DFT results

| compound | system | theory | remark | lower bound of the common logarithm of the bare Si to SiO2 uptake-rate ratio at T = 600 °C | upper bound on log10 of the ratio of the uptake rate on bare Si to that on SiO2 at 600 °C |
|---|---|---|---|---|---|
| clean Si(100)-p(2×2) with buckled dimers vs. amorphous SiO2 with 4.1 OH/nm² | initial uptake of SiH3Cl with no inhibitor, under 10 Pa of precursor | transition-state theory on rev-vdW-DF2//r2SCAN+rVV10 (no better than guessing on published processes) | this method missed its lab check on sticking probabilities; first steps on ideal surfaces, not a film's selectivity; one patch of a glass that a learned potential made; the limits are for a further step that takes 1 s or no time; the slab has a lower form; this approach missed its lab check on selectivity | 3.7 | 4.8 |